{"compound": "amorphous InGaZnO4 quenched at 3 K/ps", "system": "Zn atom (neighbours O at 1.96, 2.02 and 2.03 Å; H at 1.61 Å; nearest metal Zn at 2.65 Å; 1.61 Å from the defect) at an O vacancy holding one H (charge -1; as H on metal; the missing O was bonded to 2 In, 1 Ga and 1 Zn; nearest metals In at 1.3 Å, In at 2.1 Å, Ga at 2.3 Å, Zn at 2.7 Å and Ga at 3.4 Å)", "method": "HSE06 ΔSCF on r2SCAN geometries", "remark": "not checked against measurements; a learned potential made the glass; metals trap two of the electrons, and in HSE06 such forms are almost never as stable as charge +1; without the cell's charged background, about 0.2 eV higher per unit of positive charge", "Zn 2p chemical shift in binding energy, referenced to the average of all Zn sites in the defect-free film [eV]": 0.24}